compound & symmetry & case & functional & result \\
\hline
Li2SrGeSe4 & I-42m & at 1.5 GPa & DFT-PBEsol & volume 22.7 Å³/atom \\
Sn$_3$P$_4$ & P-43m, #215 & +1.6% biaxial strain in the (111) plane & DFT-PBEsol & hole mass (harmonic mean over directions) 0.392 m_e; median energy of the optical transitions 3.032 eV; energy relative to the unstrained cell 3.615 meV/atom; mean in-plane stress, positive in tension 1.562 GPa \\